First-principles data

compound & space group & case & theory & remark & result \\
\hline
orthorhombic Ag2SiTe3 & Cmc2_1, No. 36 & - & r2SCAN meta-GGA & signs depend on the cell's orientation & second-harmonic generation coefficient d33 248 pm/V; second-harmonic generation coefficient d31 -114 pm/V; second-harmonic generation coefficient d32 -93.3 pm/V \\
tetragonal CaAgRhF6 & P4_2nm, No. 102 & - & r2SCAN meta-GGA & signs depend on the cell's orientation & r13^ion 0.21 pm/V; r51^ion -0.08 pm/V; r33^ion 0.05 pm/V \\
orthorhombic Sc3GaO6 & Cmc2_1, No. 36 & holes & r2SCAN + SOC & - & absolute Seebeck coefficient S(T = 300 K) at doping level N = 1e+18 cm⁻³ 585 uV/K; absolute Seebeck coefficient S(T = 300 K) at doping level N = 1e+19 cm⁻³ 388 uV/K; absolute Seebeck coefficient S(T = 300 K) at doping level N = 1e+20 cm⁻³ 201 uV/K; absolute Seebeck coefficient S(T = 300 K) at doping level N = 1e+21 cm⁻³ 78 uV/K \\
orthorhombic K2SiP2 & Ibam, No. 72 & - & r2SCAN+rVV10 & - & ΔE_hull 0.0 meV atom⁻¹; cohesion energy 3.36 eV/atom; ρ 2.10 g/cc \\